{"formula": "Ti2NF2 MXene", "xc": "r²SCAN", "atomic volume [Å³/atom]": 11.2}
{"formula": "NbSbO5", "sg": "P21/c, no. 14", "xc": "r²SCAN", "atomic volume [Å³/atom]": 11.9}